crystal & symmetry & functional & remark & result \\
\hline
hexagonal Mg7Tl & P-6m2 & MACE-MPA-0 (machine-learned potential) & - & G_Hill 15.70 GPa; Hill-averaged Young's modulus 40.92 GPa; elastic tensor component C11 55.20 GPa; elastic tensor component C12 25.28 GPa; elastic tensor component C13 22.39 GPa; elastic tensor component C33 61.28 GPa \\
B2Al5P7 & R3m & HSE06 hybrid DFT & - & calculated band gap 1.80 eV \\
monoclinic PbHg2ZnSe4 & Pm & SevenNet-l3i5 (machine-learned potential) & - & atomic volume 30.9 Å³/atom \\
rhombohedral AuScO2 & R-3m & DFT (PBEsol) & - & E_f -2.28 eV atom⁻¹ \\
tetragonal ordered RuCo4In2.5Ga0.5 & I4/mmm & PBEsol+DMFT & - & long-time d-shell moment in the paramagnet (maximum over sites) 0.965 μ_B; highest instantaneous on-site magnetic moment of the d electrons 1.640 μ_B; quasiparticle mass enhancement 2.397 \\
orthorhombic Rh3Cu2Ag2 & Amm2 & DFT-LDA & doubtful: it includes the strain energy of another functional's geometry & energy difference ΔE with respect to the Cmcm ordered configuration -13.64 meV/atom \\
rhombohedral ordered Cd0.875Hg0.125Se0.125Te0.875 & R3m & r2SCAN meta-GGA & - & E_f -0.53 eV atom⁻¹ \\
trigonal SnPd2Te3Se3 & P3m1 & BEEF-vdW & doubtful: it includes the strain energy of another functional's geometry & E_f -0.21 eV atom⁻¹ \\